Simulation summary

- dissociation of an isolated SiHFClBr molecule into SiFClBr and H⁻ upon capture of a free electron: CCSD(T)//ωB97X-D3(BJ) (remark: not checked against measurements) thermochemical threshold energy at 0 K 3.27 eV
- native-oxide model for ruthenium consisting of a disordered RuO2 layer on Ru(0001) with 3.8 OH per square nanometre, reaction [C2H3O2]* + HfCl4 → Cl* + [C2H3O2]HfCl3* at a full inhibitor layer of acetic acid (bound by AcOH + OH* → C2H3O2* + H2O; 3.8 per nm²), in-plane cell area 1.57 nm², pressure of the gas 10 Pa: transition-state theory on rev-vdW-DF2//r2SCAN+rVV10 (remark: not checked against measurements; from a constrained structure, not a true saddle; its electronic state is in doubt; one patch of a glass that a learned potential made; with estimated vibrations) log10 of the rate constant of the reaction from the adsorbed state in s⁻¹ (250 °C) -5.8
- two-atom system of uncharged Ru and Bi in free space, lowest electronic state found, classical scattering, repulsive part of the potential, vs. center-of-mass energy: scalar-relativistic MP2 (remark: not checked against measurements; less sure, as one determinant describes the pair poorly; far from CCSD(T), as second order isn't enough) momentum-transfer cross section (at 100 eV) 5.75 Å², momentum-transfer cross section (at 300 eV) 3.77 Å²
- elementary step CH3CCHCCH2* + * → CH2CCHCCH2* + H* on RuAl(100) with Al termination: optB88-vdW//rev-vdW-DF2 (remark: not checked against measurements) reaction energy (each species adsorbed separately) 0.56 eV